Calculated properties

Calculations on MgAl2S4 in P-42m with r2SCAN yield a static dielectric constant ε$_0$ of 6.9.

With PBEsol, we obtain for MgCd$_2$ZnS$_4$ in Pm, monoclinic a static dielectric constant ε$_0$ of 8.7.

Calculations on rhombohedral Ca1 O6 Pb1 Sr1 Zr1 in R3 ([1-100] axis strained uniaxially by -1.6%) with PBEsol yield a static dielectric constant ε$_0$ of 21.2.

Calculations on Li$_2$CaMgBr$_4$Cl$_2$ in P1, triclinic (uniaxial strain ∥ [010]: +2%) with PBEsol yield a static dielectric constant ε$_0$ of 9.0.